Calculated properties

| Crystal | Case | Theory | Remark | E_B(S 2p3/2) + Φ(adsorbate-free surface) − E_B(S 2p3/2 of S bonded to 2 O in gas-phase SO2) [eV] | Initial-state S 2p3/2 CLS vs S bonded to 2 O in SO2(g), after adding Φ of the adsorbate-free surface [eV] | Relaxation contribution to the S 2p3/2 chemical shift relative to S bonded to 2 O in the free SO2 molecule, after addition of the adsorbate-free substrate's work function [eV] |
|---|---|---|---|---|---|---|
| bare NiAl (110) substrate | S atom (bonded to 2 O, and to Ni of the surface) of intact adsorbed SO2, at a coverage of 1.08/nm² | r2SCAN ΔSCF on r2SCAN+rVV10 geometries | not checked against measurements | -5.40 | -1.10 | -4.30 |